Simulation summary

According to r²SCAN, LaLuY2O6 [Cm, No. 8] has a La–neighbour distance averaged over the 7 closest atoms of 2.488 angstrom and a Lu–neighbour distance averaged over the 7 closest atoms of 2.350 angstrom.